DFT results

Formula, Symmetry, Theory, Structural energy difference relative to the P4/mmm form [meV/atom]
orthorhombic TiGa, "Pnma, #62", LDA, 55.77